According to DFT-PBEsol, neutral Vac_{Ni} (site 2 of 3) in Ni5Si (Pmmn, No. 59) (supercell size: 24 atoms, chemical potential limit: Ni-rich) has a defect formation energy of 1.4 eV.
At the DFT-PBEsol level, neutral Ni_{Se} (site 3 of 3) in a sheet of ordered NiSe1.5S0.5 (36-atom cell, chemical potentials of the pure elements) shows a defect formation energy of 1.6 eV.
At the DFT-PBEsol level, neutral Mg_{Ir} in MgTaIr2 (P4/mmm, No. 123) (32-atom cell, chemical potentials of the pure elements) shows a defect formation energy of 1.4 eV.
At the PET-OMat-S+D3(BJ) (machine-learned potential) level, neutral Vac_{Sr} in SrCaMgPSb (Cmc21, No. 36) (30-atom cell, chemical potentials of the pure elements) shows a defect formation energy of 4.3 eV.